Calculated properties

DFT (PBEsol) gives rhenium replacing molybdenum in TiTaWMo [F-43m, #216] (on 1 of 8 sublattice sites) a mean density of states in a window of roughly ±0.4 eV centred on EF of 1.109 states/eV per atom. r2SCAN meta-GGA predicts that the (110) surface of rutile VO2 [P42/mnm] (9.6 Å film) has a specific surface energy of 0.56 J/m². HSE06 hybrid DFT predicts that a (11-20)-oriented NaLiZnTe2 surface [P3m1, #156] (film thickness 6.6 Å) has an EA of 2.89 eV. r2SCAN+SOC predicts that a neutral Si-on-Cu antisite in La2CuZnSi2 [P-6m2] (24-atom cell) has a mean density of states in a window of roughly ±0.4 eV centred on EF of 0.517 states/eV per atom.